Li3Fe2O5 (space group P1) by r2SCAN+U -> net moment 0.00 μB per atom